Computed values

ZrGe2O6 (C2/c), Cl on O's site, site 8f at 0.13 0.49 0.95; r²SCAN with HSE06 band edges; transition level above valence band (+1/-1): 4.02 eV; transition level below conduction band (+1/-1): 2.03 eV
YPSe2S2 (No. 2); hybrid DFT (HSE06); calculated layer band gap: 2.62 eV
rhombohedral B13C2(0001) surface, 3 B termination above C; DFT (r2SCAN); outer atoms move out from slab middle (B): -0.27 Å
Cu2SrGeSe4 (No. 40), Cu vacancy, in the growth limit that most favours this defect; r²SCAN with HSE06 band edges; formation energy with Fermi level in mid gap: -0.02 eV
CsLiO (Cmce); r²SCAN+rVV10; layer thickness between outermost nuclei: 3.63 Å; layer spacing in the crystal: 5.54 Å; shortest contact between layers: 3.80 Å
D019 Ni3Zr (No. 194), neutral Zr vacancy, Zr-rich limit; DFT (r2SCAN) (remark: ends as Ni on Zr's site beside a vacancy of Ni); unrelaxed formation energy: 5.11 eV
Nb2Al0.5Ga0.5C (No. 194), configurationally random alloy; DFT (r2SCAN); mixing energy: 3.5 meV/atom; interaction parameter: 0.056 eV per shared site; density: 7.05 g/cm³; volume above Vegard's law: 0.0 %
HfO2 (Pca21), Ta on Hf's site next to interstitial H; DFT (r2SCAN) (remark: some electrons of Ta_Hf–H_i(-6) may be the host's own; Ta_Hf–H_i(-6) may not be converged; some electrons of Ta_Hf(-5) may be the host's own; Ta_Hf(-5) may not be converged); binding energy (positive if they attract) (Ta_Hf(-5) + H_i(-1) → Ta_Hf–H_i(-6)): 0.11 eV